compound  symmetry  theory  average DOS within approximately ±0.4 eV of the Fermi level [states/eV per atom]  spin polarization near the Fermi level [%]  maximum atom-resolved spin moment [μB]
Gd2BiO2  I4/mmm  optB88-vdW+U  0.129  -0.86  6.844